## initially clean α-Al2O3(1-102) surface with 0.8 O atoms per nm² each replaced by 2 Cl, reaction O(surface) + Cl2(g) → 2 Cl(surface) + 1/2 O2(g), cell area 1.22 nm²
r2SCAN+rVV10 results
remark: not checked against measurements
mean reaction energy (from zero up to this coverage): -0.57 eV

## Ge(100) slab with I surface coverage of 9.4 atoms per square nanometre, built from the bare p(2×2) surface with buckled dimers, reaction I(g) → I(surface), cell area 1.28 nm²
r2SCAN+rVV10 results
remark: this method missed its lab check on metals; a rebuilt layer, which a real surface needn't reach
mean reaction energy (from zero up to this coverage): -2.20 eV